Calculated properties

We ran revPBE on MnCoPtNi (space group No. 74) and found that its density of states N(E) averaged over approximately E_F ± 0.4 eV is 1.127 states/eV per atom, its spin polarization P close to the Fermi level is 4.76 % and its largest atomic spin magnetic moment is 2.992 μB.

We ran PBE on Hf₂Zr₂C₃N (space group No. 166) and found that its density of states N(E) averaged over approximately E_F ± 0.4 eV is 0.164 states/eV per atom.

We ran PBE on S(C) in Hf₂ZrCN₂ (space group No. 156) (1 in every 4 substituted) and found that its density of states N(E) averaged over approximately E_F ± 0.4 eV is 0.275 states/eV per atom.

We ran r2SCAN+rVV10 on As(Sn) in Si₂GeSn (space group No. 51) (25% As-doped) (remark: doubtful) and found that its density of states N(E) averaged over approximately E_F ± 0.4 eV is 0.218 states/eV per atom.

When Fe₄Pt₅Ni₇ (space group No. 115) is calculated with AM05, the density of states N(E) averaged over approximately E_F ± 0.4 eV is 0.939 states/eV per atom, the spin polarization P close to the Fermi level is -52.03 % and the largest atomic spin magnetic moment is 3.007 μB.

We ran r²SCAN on neutral V(Cu) in copper (27-atom simulation cell) and found that its density of states N(E) averaged over approximately E_F ± 0.4 eV is 0.268 states/eV per atom.

We ran PBEsol on Pt(Au) in PdAu (space group No. 166) (in-plane biaxial strain of +0.8%, (0001) orientation (pseudocubic {111}), 1-in-16 substitution) (remark: doubtful) and found that its density of states N(E) averaged over approximately E_F ± 0.4 eV is 0.743 states/eV per atom.

When PtNi₃Si₄ (space group No. 6) (biaxially strained by -1.2% in the ordered crystal's own (010) plane) is calculated with RPBE, the density of states N(E) averaged over approximately E_F ± 0.4 eV is 0.290 states/eV per atom.

When neutral V(Ti) (site 2 of 2) in Ti₄HgPbC₂ (space group No. 187) (32-atom simulation cell) is calculated with PBEsol, the density of states N(E) averaged over approximately E_F ± 0.4 eV is 0.530 states/eV per atom.

We ran r²SCAN on Ti3MoSi2C6 (space group C2) (remark: doubtful: the average over energy may be far from the value at the Fermi level itself, and can even change the other way) and found that its density of states N(E) averaged over approximately E_F ± 0.4 eV is 0.434 states/eV per atom.

When Na substituting for Zr (site 3 of 3) in Hf3Zr2Sn (space group Pmm2) (1 in 8) is calculated with vdW-DF-cx, the density of states N(E) averaged over approximately E_F ± 0.4 eV is 0.937 states/eV per atom.

We ran r²SCAN on SiGe (space group Iba2) and found that its density of states N(E) averaged over approximately E_F ± 0.4 eV is 0.106 states/eV per atom.

We ran PBEsol on Ga(Si) (next to 6 Ti) in TaTi₂C₂Si (space group No. 156) (16.7% Ga-doped) and found that its density of states N(E) averaged over approximately E_F ± 0.4 eV is 0.344 states/eV per atom.

We ran rSCAN on P substituting for S (8-fold site) in KCu4S3 (space group P4/mmm) (1 in 12) and found that its density of states N(E) averaged over approximately E_F ± 0.4 eV is 0.386 states/eV per atom.

When Cl(O) (next to 4 Ni) in AuNiO₂ (space group No. 115) (6.25% Cl-doped) is calculated with PBEsol, the density of states N(E) averaged over approximately E_F ± 0.4 eV is 0.639 states/eV per atom.

We ran optB88-vdW on Sn(Al) (next to 8 Al, 2 Ta and 2 Ti) in TiTaAl₆ (space group No. 123) (1 in every 24 substituted) and found that its density of states N(E) averaged over approximately E_F ± 0.4 eV is 0.282 states/eV per atom.